Calculated properties

We ran LAK with a full core hole on r²SCAN geometries on an O atom (neighbours Ga at 1.85 Å (which has 4 O), Zn at 1.89 Å (4 O), Zn at 1.94 Å (4 O)) in amorphous indium gallium zinc oxide with an atomic ratio of In:Ga:Zn = 1:3:6 (sample 3, generated by quenching, no defect introduced, smeared by 1 eV, energy axis anchored to the peak position measured for ZnO) (remark: not checked against measurements; a learned potential made the glass) and found that its σ_peak (O K-edge absorption, 1st of 4 peaks) is 1.17 Mb, its O K-edge absorption cross section at the 2nd of 4 peaks is 0.72 Mb, its photoabsorption cross-section σ at the 3rd of 4 O K-edge peaks is 0.42 Mb and its σ_peak (O K-edge, peak 4 of 4) is 0.46 Mb.
We ran LAK + Landauer transport on the Σ11(113)[1-10] symmetric tilt GB in fcc Ir (remark: the same calculation in r2SCAN missed its lab check) and found that its area-specific resistance is 0.300 fΩ m², its average reflection probability R is 37.6 % and its Landauer conductance per unit area is 1.252 ×10¹⁵ S/m².
We ran HSE06 on r²SCAN geometries on a Zn atom (bonded to 4 O; 3.09 Å from the defect) at interstitial H (charge -1; as H on metal; nearest metals Ga at 1.7 Å, In at 2.3 Å, Ga at 2.5 Å, Ga at 2.6 Å and Zn at 3.1 Å) in a-InGaZnO4 (cooling rate 270 K/ps) (remark: such values missed their lab check; a learned potential made the glass; usually not the lowest form at this charge) and found that its QCC C_Q for Zn-67 is 29.6 MHz.
When dissociative ionization of gaseous ZrOCl into ZrO + Cl⁺ + 2 e⁻ by electron impact is calculated with PBE0-D3(BJ)//ωB97X-D3(BJ) (remark: not checked against measurements; a ground state's spin is unsure), the thermochemical threshold E_th(0 K) is 17.86 eV.
We ran HSE06 on r²SCAN geometries on Ti dopant on the Si sublattice at the C core of the 30° Shockley partial on the basal plane in carborundum (P63mc) (4H polytype, Burgers vector 1/3⟨1-100⟩, line along ⟨11-20⟩, glide plane (0001), core structure: glide set, with its core atoms paired along the line, one defect per 12.3 Å of line) (remark: the same calculation in r2SCAN missed its lab check in Si) and found that its defect–dislocation binding energy at E_F = E_V + 0.46 eV, positive for attraction is 0.64 eV and its defect–dislocation binding energy at E_F = E_V + 2.39 eV, positive for attraction is 0.64 eV.
We ran DFT-HSE06 on Pt incorporated on the Si sublattice in beta-trisilicon tetranitride (P63/m) (charge +1, spin 1/2, about Cs symmetry, nucleus: Si with 4 N at 1.71 to 1.74 Å, 3.15 Å from the atom with the most spin) (remark: the isotropic part lacks core polarization) and found that its isotropic part of the ²⁹Si hyperfine tensor is -5.99 MHz and its axial spin-dipolar term b of the ²⁹Si A-tensor (A∥ = a_iso + 2b) is -1.60 MHz.
We ran DFT-r2SCAN on an In atom (neighbours O at 2.10, 2.13, 2.15, 2.20 and 2.33 Å; nearest metal Ga at 3.14 Å; 2.56 Å from the defect) at an O vacancy (charge +1; the missing O was bonded to 2 In and 1 Ga; nearest metals Ga at 1.6 Å, In at 2.5 Å, In at 2.6 Å, Zn at 2.9 Å and Ga at 2.9 Å) in amorphous indium gallium zinc oxide with an atomic ratio of In:Ga:Zn = 2:3:1 (remark: a learned potential made the glass; this form is never the stable one in HSE06) and found that its N_s↑ − N_s↓ in the atom's PAW sphere is 0.020 electrons, its spin-up minus spin-down p occupancy of the atom's PAW sphere is 0.019 electrons and its net spin of d character in the atom's projector augmented-wave sphere is 0.010 electrons.
We ran DFT-PBEsol on tetragonal (P42/nmc) Hf0.5Zr0.5O2 with Ca on 3.12% of the cation sites and compensating vacancies on 1.56% of the O sites (clamped to the polar phase's (001) plane at -2% biaxial strain, in its own lowest orientation, one quasi-random Zr16Hf15CaO63 cell) (remark: the same calculation in r2SCAN+rVV10 missed its lab check) and found that its ΔE vs. polar Pca21 film is 26.8 meV per formula unit.
We ran harmonic transition-state theory on r²SCAN+rVV10//rev-vdW-DF2 on the bond scission of adsorbed CH3Cl that gives CH3* and Cl* on tungsten (110) (remark: the same calculation in rev-vdW-DF2 missed its lab check on barriers; a structure isn't fully relaxed) and found that its log10 of the forward rate coefficient in s⁻¹ at 200 °C is 12.0, its log10 of the forward rate coefficient in s⁻¹ at 300 °C is 12.2, its log10 of the forward rate coefficient in s⁻¹ at 400 °C is 12.4, its log10(k_rev/s⁻¹) at 300 °C, per site at unit coverages is -11.2 and its log10 of the reactive uptake coefficient per gas-surface collision at T = 300 °C is 0.0.
We ran r²SCAN+rVV10 on Hf(NMe2)4 adsorbed on a free monolayer of MoS2, with one top S in 16 missing (non-dissociative adsorption, θ = 0.72 nm⁻²) (remark: the gap nearly closes, so it's sensitive to the cell and method) and found that its closest nonbonded contact between adsorbate Hf and surface S is 3.84 Å and its largest Hf-N bond length change, adsorbed minus free molecule is 0.014 Å.
When the reaction CH3OH* → CH2OH* + H* on Si-terminated TaSi2(10-12) is calculated with rev-vdW-DF2 (remark: not checked against measurements), the ΔE_r (each adsorbed species calculated separately) is -0.32 eV.
When Al(100) + 12.6 O/nm² (adsorbed on the bare surface) (1.27 nm^2 surface supercell) is calculated with r²SCAN+rVV10 (remark: a rebuilt layer, which a real surface needn't reach), the no. of broken back bonds (whole cell) is 56.
When interstitial Si in CoSi (P213) (in an open site, not as a dumbbell, lowest such form found) is calculated with PBEsol + dilute-defect thermodynamics with r²SCAN vibrations (remark: not checked against measurements; the vibrations' electronic state is unsure), the log10 of the equilibrium defect site fraction (per lattice site) at 400 °C, on-stoichiometry is -48.0, the base-10 logarithm of the equilibrium number of defects per lattice site at 400 °C in off-stoichiometric material with 0.2 at.% excess cobalt is -51.6 and the base-10 logarithm of the equilibrium number of defects per lattice site at 400 °C in off-stoichiometric material with 0.2 at.% excess silicon is -40.9.
We ran DFT-r2SCAN on molecular N2 at an interstitial site in a-Ga-Zn-O (Ga:Zn atomic ratio 1:1) (at a site next to a void, relaxing in charge state 0 to molecular N2 with one N not bonded to any metal and the other bonded to Zn at 2.21 Å, Fermi level at the CBM, relative to N2 gas) (remark: a learned potential made the glass; not checked against measurements; without dispersion; one site in one model) and found that its E^f (q = 0) is 0.58 eV.
When Mo at an interstitial site in zinc blende gallium(III) antimonide (F-43m) is calculated with r²SCAN+rVV10 with HSE06 band edges (remark: an unsure finite-size correction; a lower state may be missing; spin-orbit coupling matters here, and is left out; less sure for a partly filled d or f shell), the ε(+1/0) − E_v is 0.39 eV and the donor ionization energy (+1/0) is 0.49 eV.
When the reaction H2O(g) → O(surface) + H2(g) on initially bare Ru(0001), after adsorbing 15.9 O per nm² (0.76 nm² cell) is calculated with r²SCAN+rVV10 (remark: this method missed its lab check), the avg. reaction energy, zero to current coverage is 0.04 eV.